{"formula": "Hf2Si2SeS", "sg": "P4mm", "case": "[001] axis strained by +1.5%, remaining dimensions unchanged", "xc": "PBE", "lowest Γ-point phonon frequency excluding acoustic modes (imaginary reported as negative) [cm⁻¹]": 91.99}
{"formula": "MnCoPdNi", "sg": "Pmm2", "xc": "r²SCAN", "net magnetization [μB/atom]": 1.70}